Simulation summary

hybrid DFT (HSE06) run on 4H-SiC (P63mc), B on C's site next to P on Si's site, in its lowest form at each charge (remark: not checked against measurements) finished: P_min (q = 0), lowest principal value of the elastic dipole tensor P_ij (P > 0 for expansion) = 3.3 eV, middle principal value of the elastic dipole tensor P_ij at q = 0 (positive = expands the crystal) = 3.3 eV, P_1 in the 0 charge state (elastic dipole principal values ordered P_1 ≥ P_2 ≥ P_3, positive for dilatation of the crystal) = 3.6 eV